Calculated properties

formula  case  theory  remark  result
orthorhombic Pca2₁ HfO2  (111) film, equibiaxial strain +1%, lowest known unconstrained path from this search for polarization switching in 32 f.u.  PBEsol  not checked against measurements  switching barrier 59.2 meV per formula unit
gas-phase dissociation SiH2(NMe2) → SiH(NMe2) + H  -  CCSD(T)//ωB97X-D3(BJ)  not checked against measurements  bond dissociation energy at 0 K 2.10 eV